{"formula": "amorphous InGaZnO4", "case": "Ga atom (bonded to 4 O; 3.57 Å from the defect) at an O vacancy holding two H (charge 0; as two H on metals; the missing O was bonded to 2 In, 1 Ga and 1 Zn; nearest metals Ga at 2.1 Å, In at 2.2 Å, Zn at 2.3 Å, In at 2.5 Å and Zn at 3.2 Å)", "xc": "HSE06 on r²SCAN geometries", "remark": "such values missed their lab check; a learned potential made the glass", "⁷¹Ga quadrupole coupling C_Q (eQV_zz/h) [MHz]": -23.0}
{"formula": "a-In–Ga–Zn–O with cation ratio In:Ga:Zn = 1:2:1", "case": "Ga atom (bonded to 5 O; 3.82 Å from the defect) at interstitial H (charge -1; as H on metal; nearest metals Zn at 1.6 Å, In at 2.2 Å, Ga at 2.2 Å, Ga at 3.3 Å and Zn at 3.6 Å)", "xc": "r²SCAN", "remark": "such values missed their lab check; a learned potential made the glass; usually not the lowest form at this charge; includes a lasting rearrangement of the glass; the sign means little, as η is near 1", "⁷¹Ga quadrupole coupling C_Q (eQV_zz/h) [MHz]": -21.2, "η_Q": 0.97}